First-principles data

HfZrO4 (space group Cmmm), Co_i | HSE06 | nearest-neighbour Co–O distance, charge state +4 1.80 Å | nearest-neighbour Co–O distance, charge state +3 1.86 Å | nearest-neighbour Co–O distance, charge state +2 1.92 Å | nearest-neighbour Co–O distance, charge state +1 2.00 Å | nearest-neighbour Co–O distance, charge state -1 1.90 Å